Calculated properties

With r2SCAN, we obtain for orthorhombic Cs2ZnSn (space group Cmcm) a volume of 44.1 Å³ per atom.

Calculations on Hf2B (space group I4/mcm) with r2SCAN yield a calculated band gap of 0.00 eV.

Calculations on cubic Ba4Be4Si19 (space group I-43m) with r2SCAN yield a density of 3.55 g/cm³, an energy above competing phases of 27 meV/atom and a cohesive energy of 4.34 eV/atom.

With r2SCAN, we obtain for the (112) surface of FePtSi (space group Pnma) a work function of 4.83 eV.

With r2SCAN, we obtain for cubic MgS (space group F-43m) a shear modulus of 21 GPa and a Young's modulus of 57 GPa.

Calculations on monoclinic Tb2Zn3Ge5 (space group Pm) with r2SCAN yield a formation energy of -0.42 eV per atom.

When InN (P63mc) is measured, the band gap is 0.7 eV (approximate). Calculations on tetragonal InN (space group P42/mnm) with r2SCAN yield a calculated band gap of 0.13 eV.

With r2SCAN, we obtain for the hexagonal Zr9C8Sb2(0001) surface (space group P-6m2) a surface energy of 0.05 J/m².

Calculations on monoclinic CuMgCoO3 (space group Cm) with r2SCAN+U yield a volume of 9.7 Å³ per atom.

With r2SCAN, we obtain for orthorhombic Y2SbTe2 (space group Ibam) a formation energy of -1.44 eV per atom.

Calculations on orthorhombic Sr2Sc2O5 (space group Pmma) (without spin polarization) with r2SCAN yield a density of 4.41 g/cm³ and a cohesive energy of 6.28 eV/atom.

Calculations on orthorhombic AuAlWO6 (space group Pmma) with r2SCAN yield a magnetic moment of 0.00 μB per atom.